DFT results

Zn2Sn2As3N (C2) | r2SCAN + spin-orbit coupling (remark: The undoped crystal's own electrons and holes change the coefficient by 10 μV/K or more up to 10¹⁹ per cm³ at 300 K, up to 10²⁰ at 600 K and up to 10²⁰ at 900 K, and the second set's often at heavier doping and lower temperature too. Those values, of which some even have their sign reversed, hang on the gap, and on giving electrons and holes the same relaxation time. r2SCAN usually makes a gap too narrow. HSE06 gives these bands a gap of 0.27 eV) | undoped thermopower S at room temperature with relaxation time inversely proportional to the DOS: -93 uV/K | undoped thermopower S at 600 K with relaxation time inversely proportional to the DOS: -56 uV/K | undoped thermopower S at 900 K with relaxation time inversely proportional to the DOS: -39 uV/K
strontium trisulfide (P-421m) | r2SCAN + spin-orbit coupling | undoped thermopower S at 900 K with relaxation time inversely proportional to the DOS: -901 uV/K
Bi4In2S9 (P-3c1) | r2SCAN + spin-orbit coupling (remark: The undoped crystal's own electrons and holes change the coefficient by 10 μV/K or more up to 10¹⁸ per cm³ at 600 K and up to 10¹⁹ at 900 K, and the second set's often at heavier doping and lower temperature too. Those values hang on the gap, and on giving electrons and holes the same relaxation time. r2SCAN usually makes a gap too narrow. HSE06 gives these bands a gap of 0.86 eV) | undoped thermopower S at room temperature with relaxation time inversely proportional to the DOS: -684 uV/K | undoped thermopower S at 600 K with relaxation time inversely proportional to the DOS: -351 uV/K | undoped thermopower S at 900 K with relaxation time inversely proportional to the DOS: -218 uV/K
orthorhombic ruthenium diboride | HSE06 + spin-orbit coupling | undoped thermopower S at room temperature with relaxation time inversely proportional to the DOS: 5 uV/K | undoped thermopower S at 600 K with relaxation time inversely proportional to the DOS: 10 uV/K | undoped thermopower S at 900 K with relaxation time inversely proportional to the DOS: 13 uV/K
AgAuP3 (C2/m) | HSE06 + spin-orbit coupling | undoped thermopower S at room temperature with relaxation time inversely proportional to the DOS: -470 uV/K | undoped thermopower S at 600 K with relaxation time inversely proportional to the DOS: -314 uV/K | undoped thermopower S at 900 K with relaxation time inversely proportional to the DOS: -258 uV/K
CuAu2InO6 (C2/c) | HSE06 + spin-orbit coupling | undoped thermopower S at 900 K with relaxation time inversely proportional to the DOS: -728 uV/K
Al2SiS (I-42d) | HSE06 + spin-orbit coupling | undoped thermopower S at 900 K with relaxation time inversely proportional to the DOS: -943 uV/K
SrP (P-62m) | HSE06 + spin-orbit coupling | undoped thermopower S at 600 K with relaxation time inversely proportional to the DOS: -675 uV/K | undoped thermopower S at 900 K with relaxation time inversely proportional to the DOS: -443 uV/K
Ca2CdP2 (Cmc21) | r2SCAN + spin-orbit coupling | undoped thermopower S at 900 K with relaxation time inversely proportional to the DOS: 90 uV/K
Ba5Sb2O2 (P4/mmm) | r2SCAN + spin-orbit coupling (remark: The undoped crystal's own electrons and holes change the coefficient by 10 μV/K or more up to 10¹⁸ per cm³ at 600 K and up to 10¹⁹ at 900 K, and the second set's often at heavier doping and lower temperature too. Those values hang on the gap, and on giving electrons and holes the same relaxation time. r2SCAN usually makes a gap too narrow. HSE06 gives these bands a gap of 0.68 eV) | undoped thermopower S at room temperature with relaxation time inversely proportional to the DOS: 57 uV/K | undoped thermopower S at 600 K with relaxation time inversely proportional to the DOS: -19 uV/K | undoped thermopower S at 900 K with relaxation time inversely proportional to the DOS: -58 uV/K
ordered Mg0.5Hg0.5S (Cm) | r2SCAN + spin-orbit coupling | undoped thermopower S at 900 K with relaxation time inversely proportional to the DOS: -813 uV/K
titanium trisulfide (P21/m) | r2SCAN + spin-orbit coupling (remark: The undoped crystal's own electrons and holes change the coefficient by 10 μV/K or more up to 10¹⁹ per cm³ at 600 K and up to 10¹⁹ at 900 K, and the second set's often at heavier doping and lower temperature too. Those values hang on the gap, and on giving electrons and holes the same relaxation time. r2SCAN usually makes a gap too narrow. HSE06 gives these bands a gap of 1.08 eV) | undoped thermopower S at room temperature with relaxation time inversely proportional to the DOS: -31 uV/K | undoped thermopower S at 600 K with relaxation time inversely proportional to the DOS: 38 uV/K | undoped thermopower S at 900 K with relaxation time inversely proportional to the DOS: 34 uV/K